Calculated properties

r²SCAN+U predicts that CsPuF5 (C2/c) has an avg. Bader charge (Cs) of 0.95 e, an avg. Bader charge (Pu) of 2.74 e and an avg. Bader charge (F) of -0.74 e.